First-principles data

crystal & space group & method & wavelength (dip in reflectance) [nm] & reflectance (dip in reflectance) [%] \\
\hline
tetragonal BaMg6Cd2 & P4/mmm & r2SCAN & 580 & 71 \\
tetragonal CoCuZnGa & P4mm & r2SCAN & 540 & 45 \\
Y6GeSe3S2 & C2/m & r2SCAN & 610 & 16 \\
Ra2AgO3 & Immm & r2SCAN & 460 & 14 \\
orthorhombic Sr2Bi3 & Pnna & r2SCAN+rVV10 & 450 & 39 \\
hexagonal ScZrCSe & P-6m2 & r2SCAN & 610 & 36 \\
orthorhombic ScMgAg4 & Cmmm & r2SCAN & 430 & 44 \\
cubic NbMnRuIr & F-43m & r2SCAN & 430 & 56 \\